Computed values

According to r2SCAN+rVV10, a top Al atom (originally bonded to 3 O) carrying 3 CF3COO (the surface has 3 H on its O atoms) on bare α-Al2O3(0001) (1.37 nm² cell) (remark: a state may be metastable) has a Bader partial charge on the aluminum atom of 2.61 e, a summed ligand Bader charge of -2.72 e, an outward shift of the Al atom of 1.13 Å, a length of the shortest bond between Al and a surface atom of 1.87 Å and a N$_{b}$(Al–surface), remaining of 3.
At the r2SCAN with half a core hole level, an O atom (neighbours In at 2.03 Å (which has 5 O), In at 2.09 Å (5 O), In at 2.19 Å (6 O); 2.68 Å from the defect) at an O vacancy (charge +2; the missing O was bonded to 3 In and 1 Ga; nearest metals Ga at 2.1 Å, In at 2.5 Å, In at 2.5 Å, In at 2.6 Å and Zn at 2.8 Å) in amorphous In-Ga-Zn oxide (In:Ga:Zn = 4:1:1) (1 eV broadening, energy scale calibrated to ZnO's measured peak) (remark: such values missed their lab check; a learned potential made the glass) shows an O K-edge onset energy (σ = 0.25 Mb) of 530.52 eV, a centroid energy of the O K-edge absorption spectrum between 528 and 548 eV of 538.23 eV, an O K-edge XANES peak energy (peak 1 of 2) of 532.0 eV and a photon energy of O K-edge absorption peak 2 of 2 of 538.4 eV.